DFT results

When mercury tetraborate (#31) (at 300 K) is calculated with r2SCAN, the single-grain lattice thermal conductivity κ$_l$ (a axis, 100 nm grain) is 3.8 W/m-K, the single-grain lattice thermal conductivity κ$_l$ (b axis, 100 nm grain) is 7.1 W/m-K and the c-axis lattice thermal conductivity of a single 100 nm grain is 6.8 W/m-K. We ran r2SCAN on Gd$_3$InO$_6$ (#148) (at 600 K) and found that its single-grain lattice thermal conductivity κ$_l$ (a axis, 100 nm grain) is 3.6 W/m-K, its single-grain lattice thermal conductivity κ$_l$ (b axis, 100 nm grain) is 3.6 W/m-K and its c-axis lattice thermal conductivity of a single 100 nm grain is 3.0 W/m-K. We ran r2SCAN on In2GeS4 (Pnma) (at 300 K) and found that its single-grain lattice thermal conductivity κ$_l$ (a axis, 100 nm grain) is 0.68 W/m-K, its single-grain lattice thermal conductivity κ$_l$ (b axis, 100 nm grain) is 3.0 W/m-K and its c-axis lattice thermal conductivity of a single 100 nm grain is 1.1 W/m-K. We ran r2SCAN on α-Na$_2$O$_3$Pt (at 600 K) and found that its single-grain lattice thermal conductivity κ$_l$ (a axis, 100 nm grain) is 5.0 W/m-K, its single-grain lattice thermal conductivity κ$_l$ (b axis, 100 nm grain) is 5.0 W/m-K and its c-axis lattice thermal conductivity of a single 100 nm grain is 1.8 W/m-K. We ran r2SCAN+U on ordered In$_{0.5}$Al$_{0.5}$CrO$_3$ (#146) (at 300 K) and found that its single-grain lattice thermal conductivity κ$_l$ (a axis, 100 nm grain) is 7.4 W/m-K, its single-grain lattice thermal conductivity κ$_l$ (b axis, 100 nm grain) is 7.4 W/m-K and its c-axis lattice thermal conductivity of a single 100 nm grain is 7.6 W/m-K. When H$_{10}$Mg$_3$Rb$_4$ (#64) (at 300 K) is calculated with r2SCAN, the single-grain lattice thermal conductivity κ$_l$ (a axis, 100 nm grain) is 1.8 W/m-K, the single-grain lattice thermal conductivity κ$_l$ (b axis, 100 nm grain) is 1.0 W/m-K and the c-axis lattice thermal conductivity of a single 100 nm grain is 1.1 W/m-K. We ran r2SCAN+U on FMn$_2$O$_3$ (#38) (at 300 K) and found that its single-grain lattice thermal conductivity κ$_l$ (a axis, 100 nm grain) is 27 W/m-K, its single-grain lattice thermal conductivity κ$_l$ (b axis, 100 nm grain) is 16 W/m-K and its c-axis lattice thermal conductivity of a single 100 nm grain is 4.0 W/m-K. When BiCa$_3$P (#62) (at 300 K) is calculated with r2SCAN+rVV10, the single-grain lattice thermal conductivity κ$_l$ (a axis, 100 nm grain) is 1.0 W/m-K, the single-grain lattice thermal conductivity κ$_l$ (b axis, 100 nm grain) is 1.2 W/m-K and the c-axis lattice thermal conductivity of a single 100 nm grain is 1.0 W/m-K. We ran r2SCAN on lanthanum borate (#62) (at 600 K) and found that its single-grain lattice thermal conductivity κ$_l$ (a axis, 100 nm grain) is 1.9 W/m-K, its single-grain lattice thermal conductivity κ$_l$ (b axis, 100 nm grain) is 2.0 W/m-K and its c-axis lattice thermal conductivity of a single 100 nm grain is 2.0 W/m-K. When AlCaGaSe$_4$ (#125) (at 300 K) is calculated with r2SCAN+rVV10, the single-grain lattice thermal conductivity κ$_l$ (a axis, 100 nm grain) is 1.3 W/m-K, the single-grain lattice thermal conductivity κ$_l$ (b axis, 100 nm grain) is 1.3 W/m-K and the c-axis lattice thermal conductivity of a single 100 nm grain is 2.7 W/m-K. We ran r2SCAN on sodium stannate (#15) (at 300 K) and found that its single-grain lattice thermal conductivity κ$_l$ (a axis, 100 nm grain) is 4.8 W/m-K, its single-grain lattice thermal conductivity κ$_l$ (b axis, 100 nm grain) is 4.9 W/m-K and its c-axis lattice thermal conductivity of a single 100 nm grain is 2.9 W/m-K. We ran r2SCAN+rVV10 on actinium bromide (#176) (at 300 K) and found that its single-grain lattice thermal conductivity κ$_l$ (a axis, 100 nm grain) is 0.97 W/m-K, its single-grain lattice thermal conductivity κ$_l$ (b axis, 100 nm grain) is 0.97 W/m-K and its c-axis lattice thermal conductivity of a single 100 nm grain is 1.9 W/m-K. We ran r2SCAN on AgAsO$_6$Te (#163) (at 600 K) and found that its single-grain lattice thermal conductivity κ$_l$ (a axis, 100 nm grain) is 2.9 W/m-K, its single-grain lattice thermal conductivity κ$_l$ (b axis, 100 nm grain) is 2.9 W/m-K and its c-axis lattice thermal conductivity of a single 100 nm grain is 0.57 W/m-K. We ran r2SCAN on Pt$_2$S$_3$Tl (#164) (at 600 K) and found that its single-grain lattice thermal conductivity κ$_l$ (a axis, 100 nm grain) is 1.3 W/m-K, its single-grain lattice thermal conductivity κ$_l$ (b axis, 100 nm grain) is 1.3 W/m-K and its c-axis lattice thermal conductivity of a single 100 nm grain is 0.15 W/m-K. When CaMoSbO6 (C2/c) (at 600 K) is calculated with r2SCAN+U, the single-grain lattice thermal conductivity κ$_l$ (a axis, 100 nm grain) is 2.1 W/m-K, the single-grain lattice thermal conductivity κ$_l$ (b axis, 100 nm grain) is 2.0 W/m-K and the c-axis lattice thermal conductivity of a single 100 nm grain is 1.1 W/m-K. When CsS$_8$Sc$_5$ (#12) (at 300 K) is calculated with r2SCAN, the single-grain lattice thermal conductivity κ$_l$ (a axis, 100 nm grain) is 1.5 W/m-K, the single-grain lattice thermal conductivity κ$_l$ (b axis, 100 nm grain) is 4.2 W/m-K and the c-axis lattice thermal conductivity of a single 100 nm grain is 1.1 W/m-K. When gamma-palladium(II) chloride (#14) (at 300 K) is calculated with r2SCAN+rVV10, the single-grain lattice thermal conductivity κ$_l$ (a axis, 100 nm grain) is 1.6 W/m-K, the single-grain lattice thermal conductivity κ$_l$ (b axis, 100 nm grain) is 3.2 W/m-K and the c-axis lattice thermal conductivity of a single 100 nm grain is 7.4 W/m-K. We ran r2SCAN on BiIn$_2$IrO$_8$ (#65) (at 600 K) and found that its single-grain lattice thermal conductivity κ$_l$ (a axis, 100 nm grain) is 5.1 W/m-K, its single-grain lattice thermal conductivity κ$_l$ (b axis, 100 nm grain) is 3.4 W/m-K and its c-axis lattice thermal conductivity of a single 100 nm grain is 6.5 W/m-K. We ran r2SCAN+U on CoSb2O6 (P42/mnm) (at 300 K) and found that its single-grain lattice thermal conductivity κ$_l$ (a axis, 100 nm grain) is 14 W/m-K, its single-grain lattice thermal conductivity κ$_l$ (b axis, 100 nm grain) is 14 W/m-K and its c-axis lattice thermal conductivity of a single 100 nm grain is 15 W/m-K. We ran r2SCAN on calcium metaniobate (#12) (at 600 K) and found that its single-grain lattice thermal conductivity κ$_l$ (a axis, 100 nm grain) is 2.5 W/m-K, its single-grain lattice thermal conductivity κ$_l$ (b axis, 100 nm grain) is 4.4 W/m-K and its c-axis lattice thermal conductivity of a single 100 nm grain is 2.0 W/m-K. When AgInTeS (Cc) (at 300 K) is calculated with r2SCAN+rVV10, the single-grain lattice thermal conductivity κ$_l$ (a axis, 100 nm grain) is 0.59 W/m-K, the single-grain lattice thermal conductivity κ$_l$ (b axis, 100 nm grain) is 0.56 W/m-K and the c-axis lattice thermal conductivity of a single 100 nm grain is 0.74 W/m-K. When monoclinic Dy2CuB8O16 (P2_1/c) (T = 300 K) is calculated with r2SCAN, the single-grain lattice thermal conductivity κ$_l$ (a axis, 100 nm grain) is 4.9 W/m-K, the single-grain lattice thermal conductivity κ$_l$ (b axis, 100 nm grain) is 2.6 W/m-K and the c-axis lattice thermal conductivity of a single 100 nm grain is 2.4 W/m-K. When CF$_2$Y$_2$ (#164) (at 300 K) is calculated with r2SCAN, the single-grain lattice thermal conductivity κ$_l$ (a axis, 100 nm grain) is 6.2 W/m-K, the single-grain lattice thermal conductivity κ$_l$ (b axis, 100 nm grain) is 6.2 W/m-K and the c-axis lattice thermal conductivity of a single 100 nm grain is 4.0 W/m-K. We ran r2SCAN+U on Mg2FeNbO6 (R3) (at 600 K) and found that its single-grain lattice thermal conductivity κ$_l$ (a axis, 100 nm grain) is 3.2 W/m-K, its single-grain lattice thermal conductivity κ$_l$ (b axis, 100 nm grain) is 3.2 W/m-K and its c-axis lattice thermal conductivity of a single 100 nm grain is 2.9 W/m-K.